Simulation summary

monoclinic Cu2 Mg8 Ni5 Pd1 (P2/m, monoclinic) by HSE06 hybrid DFT => calculated band gap 0.00 eV
monoclinic Hf1 K1 O3 (C2/c, monoclinic), (001) surface plane, 8.3 Å thick layer by HSE06 hybrid DFT => calculated band gap 4.54 eV
cubic Ag1 Ca1 Ga1 Mg1 (F-43m, cubic), (110) surface plane, 12.2 Å thick layer by HSE06 hybrid DFT => calculated band gap 0.00 eV
trigonal Hg2 Se3 Zn1 (P3m1, trigonal), (11-20) surface plane, 10.5 Å thick layer by r2SCAN meta-GGA => calculated band gap 0.96 eV
monoclinic Cd2 Hf1 O6 Sn1 (P21/c, monoclinic) by r2SCANh => calculated band gap 3.44 eV
monoclinic Al3 In2 P5 (C2, monoclinic) by PBEsol+D3(BJ) => calculated band gap 1.55 eV
tetragonal Fe4 Ge2 Yb1 (P42/mnm, tetragonal) by HSE03 => calculated band gap 0.00 eV
monoclinic Ag5 La1 Zn7 (C2, monoclinic) by r2SCAN meta-GGA => calculated band gap 0.00 eV
tetragonal Ba2 Bi3 O2 Sr4 (I4/mmm, tetragonal) by HSEsol => calculated band gap 0.00 eV
tetragonal Al1 Pb2 Ti5 (I4/mcm, tetragonal), (101) surface plane, 6.9 Å thick layer by HISS => calculated band gap 0.00 eV
Y3Co2Zn (P4/mmm), (110) surface, 9.4 Å film by PBEsol+DMFT => calculated band gap 0.00 eV
FrTlCl3 (Fm-3m), (110) surface, 7.8 Å film by HISS => calculated band gap 3.39 eV